Al2IrLi in Fm-3m by r2SCAN + spin-orbit coupling + Boltzmann transport (remark: the same calculation in r2SCAN missed its lab check) -> phonon-limited electrical resistivity at 295 K 11.1 μΩ·cm, phonon-limited electrical resistivity at 373 K 14.5 μΩ·cm, phonon-limited electrical resistivity at 673 K 27.0 μΩ·cm
Al8Mo3 in C2/m by r2SCAN + Boltzmann transport (remark: this method missed its lab check; it has a gap in HSE06, so may be no metal) -> electron–phonon-limited resistivity ρxx(295 K) along a 180 μΩ·cm, phonon-limited resistivity at 295 K, yy component, along b 364 μΩ·cm, phonon-limited ρzz at T = 295 K 175 μΩ·cm, phonon-limited ρxz at T = 295 K -41.8 μΩ·cm, direction-averaged phonon-limited resistivity at 295 K 204 μΩ·cm
L12 Al3Lu by RPBE + Boltzmann transport (remark: the same calculation in r2SCAN missed its lab check) -> phonon-limited electrical resistivity at 295 K 9.11 μΩ·cm, phonon-limited electrical resistivity at 373 K 11.8 μΩ·cm, phonon-limited electrical resistivity at 673 K 21.5 μΩ·cm
SrHg2 in P6/mmm by RPBE + Boltzmann transport with electron-phonon scattering (remark: the same calculation in r2SCAN missed its lab check; the lattice has imaginary phonons at 295 K in one or more functionals) -> a-axis phonon-limited resistivity at 295 K 39.7 μΩ·cm, c-axis phonon-limited resistivity at 295 K 37.7 μΩ·cm, phonon-limited electrical resistivity at 295 K from the direction-averaged conductivity 39.0 μΩ·cm, phonon-limited electron mean free path at 295 K, calculated as ρλ divided by the phonon-limited resistivity 4.39 nm